{"formula": "ordered Hf₀.₅Zr₀.₅Se₂S", "sg": "Pm, No. 6", "xc": "DD-r²SCANH with spin-orbit coupling", "excess of the smallest direct bandgap over the fundamental bandgap at the DD-r2SCANH level [eV]": 0.15}
{"formula": "Li₂BaGeO₄", "sg": "P6₃cm, No. 185", "xc": "DD-r²SCANH with spin-orbit coupling", "excess of the smallest direct bandgap over the fundamental bandgap at the DD-r2SCANH level [eV]": 0.06}
{"formula": "Be₂In₂Te₅", "sg": "C2, No. 5", "xc": "DD-r²SCANH with spin-orbit coupling", "excess of the smallest direct bandgap over the fundamental bandgap at the DD-r2SCANH level [eV]": 0.18}
{"formula": "NbSBr₂", "sg": "C2, No. 5", "xc": "DD-r²SCANH with spin-orbit coupling", "excess of the smallest direct bandgap over the fundamental bandgap at the DD-r2SCANH level [eV]": 0.05}
{"formula": "KCu₂GaS₃", "sg": "Ama2, No. 40", "xc": "DD-r²SCANH with spin-orbit coupling", "excess of the smallest direct bandgap over the fundamental bandgap at the DD-r2SCANH level [eV]": 0.00}
{"formula": "NbS₂Br₂", "sg": "C2/m, No. 12", "xc": "DD-r²SCANH with spin-orbit coupling", "excess of the smallest direct bandgap over the fundamental bandgap at the DD-r2SCANH level [eV]": 0.01}
{"formula": "BaGeTeO₆", "sg": "P312, No. 149", "xc": "DD-r²SCANH with spin-orbit coupling", "excess of the smallest direct bandgap over the fundamental bandgap at the DD-r2SCANH level [eV]": 0.15}
{"formula": "Li5Al3Si2P2", "sg": "P-4m2", "xc": "DD-r²SCANH", "excess of the smallest direct bandgap over the fundamental bandgap at the DD-r2SCANH level [eV]": 0.00}